DFT results

With AM05, we obtain for zinc-blende GaSb (F-43m) a calculated Vickers hardness (empirical relation) of 4.651 GPa, an aggregate compressional wave velocity V_P of 4.029 km s⁻¹, a speed of sound (shear waves, polycrystal) of 2.360 km s⁻¹ and a Debye temperature Θ_D from the average sound velocity of 254.3 K. As measured, GaSb (F-43m) has a microindentation hardness of 4.48 GPa, a longitudinal speed of sound of 4.26 km/s (298 K), a transverse speed of sound of 2.52 km/s and a Debye temperature of 266 K (referred to 0 K).